{"compound": "gas-phase dissociation Ru(allyl)Br(CO) → RuBr(CO) + allyl", "method": "B2GP-PLYP-D3(BJ)//ωB97X-D3(BJ)", "remark": "not checked against measurements; a ground state's spin is unsure", "bond dissociation energy at 0 K [eV]": 3.70}
{"compound": "unimolecular decomposition of PbO2(g) to PbO(g) and O(g)", "method": "PBE0-D3(BJ)//ωB97X-D3(BJ)", "remark": "not checked against measurements", "bond dissociation energy at 0 K [eV]": 1.65}